Computed values

* tetragonal Al3CuNi2(110) [P4/mmm], 4.1 Å film: mTASK (remark: doubtful) near-Fermi-level density of states (DOS, window half-width ≈ 0.2 eV) 0.482 states/eV per atom
* orthorhombic SnGeTe3(010) [Ima2], 18.9 Å film: HSE12 (remark: doubtful) near-Fermi-level density of states (DOS, window half-width ≈ 0.2 eV) 0.134 states/eV per atom